When Rh₃Pt (Pm3̄m) is calculated with hybrid DFT (HSE06), the atomic volume is 13.9 Å3/atom.

We ran SOGGA11 on ordered Hg₀.₇₅Mg₀.₂₅S₀.₂₅Se₀.₇₅ (Pm) and found that its hole effective mass mh* harmonically averaged over directions is 0.270 mₑ and its highest Gamma-point phonon wavenumber of the calculated cell is 256.5 cm^-1.

We ran SG4 on Bi₃Pb₂Zn₂As (C2) and found that its heat of formation is 0.20 eV/atom.

When manganese diselenide (P6₃/mmc) (at the lattice parameters of VSe₂) is calculated with optB88-vdW, the DOS near EF (about ±0.2 eV) is 0.826 states/eV per atom, the spin polarisation near the Fermi level is -44.07 % and the largest local spin magnetic moment μ_spin is 2.300 μ_B. As measured, unstrained MnSe2 (cubic, Pa-3) has an ordered moment of 5 μB (for Mn, 4.2 K).

We ran rVV10 on InSb3STe5 (Pm) and found that its lowest zone-centre optic mode frequency (negative when imaginary) is 33.38 cm^-1.

We ran DFT (PBEsol) on monoclinic RbCN (Cc) and found that its density is 2.376 g/cm3, its mean nearest-neighbour (NN) spacing is 1.777 Å and its avg. NN distance at the Rb site (6 neighbors) is 3.081 Å. As measured, RbCN (cubic, Fm-3m) has a density of 2.32 g/cm³.

We ran DFT (r2SCAN) on 3R delafossite CuYO₂ (+2% [112̄0] uniaxial strain) and found that its lowest zone-centre optic mode frequency (negative when imaginary) is 125.3 cm^-1, its one-third of the trace of the high-frequency dielectric tensor is 4.621 and its static refractive index n(0) averaged over directions is 2.150.

When Y₂LaC₃O₉F₃ (Amm2) is calculated with r2SCAN-L, the atomic volume is 11.4 Å3/atom.

When Al₄N₃Sb (Pmm2) (at the lattice parameters of Al₄N₃As) is calculated with hybrid DFT (HSE06), the lowest zone-centre optic mode frequency (negative when imaginary) is 117.3 cm^-1.

When K2Rb2SeSO6 (P3m1) is calculated with TASK, the electron effective mass is 2.74 mₑ.

We ran DFT (LDA) on ordered Al₂Sn₀.₅Si₀.₅S (I4̄) and found that its hole effective mass mh* harmonically averaged over directions is 0.366 mₑ, its G_Hill is 32.14 GPa, its Hill-averaged Young's modulus is 82.59 GPa, its second-order elastic constant C11 is 89.88 GPa and its second-order elastic constant C12 is 54.14 GPa.

We ran HSE03+SOC on AlNiRuNb (I4̄m2) and found that its atomic volume is 13.9 Å3/atom.

We ran hybrid DFT (HSE06) on ordered In₀.₇₅Ga₀.₂₅Se₀.₂₅S₀.₇₅ (Pm) (ε_biax = -1% in the (001) plane) and found that its length of lattice vector a is 5.026 Å, its lattice constant b is 3.874 Å, its lattice constant c is 10.40 Å, its density is 4.835 g/cm3, its mean nearest-neighbour (NN) spacing is 2.472 Å and its minimum distance from Ga to its nearest neighbors is 2.332 Å.

We ran DFT (r2SCAN) on InNbHf₂ (P4/mmm) (remark: doubtful) and found that its average Fermi velocity is 3.922 10⁵ m/s, its c-axis Drude plasma frequency is 3.232 eV and its (ρλ)_c is 20.55 10⁻¹⁶ Ω m².

When Hg2ZnSeTe2 (Imm2) (at 1.5 GPa) is calculated with DFT (PBEsol), the atomic volume is 29.3 Å3/atom.

We ran DFT (LDA) on CdInCsBr₆ (P312) and found that its atomic volume is 36.0 Å3/atom.

When Li3SbSe3S (Cm) is calculated with PET-OMat-S+D3(BJ) (machine-learned potential), the heat of formation is -0.81 eV/atom.

We ran hybrid DFT (HSE06) on ZnAu₅Ca (I4̄m2) (remark: doubtful) and found that its DOS near EF (about ±0.2 eV) is 0.320 states/eV per atom.

We ran DFT (PBEsol) on In₂Sc₂YN₅ (Imm2) and found that its heat of formation is -1.09 eV/atom.

We ran hybrid DFT (HSE06) on CsBe4P3 (P4/mmm) (-1% uniaxial strain along [100]) and found that its calculated Eg is 1.41 eV.

We ran hybrid DFT (HSE06) on ZnPbSe₂ (Pmn2₁) (at the lattice parameters of HgZnSe₂) (remark: doubtful: a control may not isolate what it is meant to, or may not be quite as described) and found that its calculated minimum direct band gap is 1.674 eV.

When NbHfN (Pmn2₁) is calculated with MACE-MPA-0 (machine-learned potential), the bulk elastic modulus is 218 GPa.

When Zr₄CN₃ (R3̄m) (at p = 6 GPa) is calculated with PET-MAD-S 1.6 (machine-learned potential), the atomic volume is 12.1 Å3/atom.

We ran PET-OMat-S+D3(BJ) (machine-learned potential) on CdCu₂SiSe₄ (I4̄2m) and found that its second-order elastic constant C44 is 32.52 GPa, its Poisson's ratio from the Hill-averaged bulk and shear moduli is 0.350, its longitudinal sound velocity vl (polycrystalline) is 4.239 km s⁻¹, its vt (polycrystal) is 2.035 km s⁻¹ and its θD from the mean sound velocity is 242.8 K.